DFT results

Task: estimate the RPBE result for ordered HfSe1.25Te0.75 (Cm) (54% unlike-species pairs, Cm ordering) (remark: doubtful: it includes the strain energy of another functional's geometry).
Answer: total energy with respect to the Cm configuration with 33% unlike-atom pairs -2.075 meV per atom

Task: estimate the PBE+D3(BJ) result for ordered SnS1.25Se0.75 (Cm) (46% unlike-species pairs, Cm ordering).
Answer: total energy with respect to the Cm configuration with 33% unlike-atom pairs -1.208 meV per atom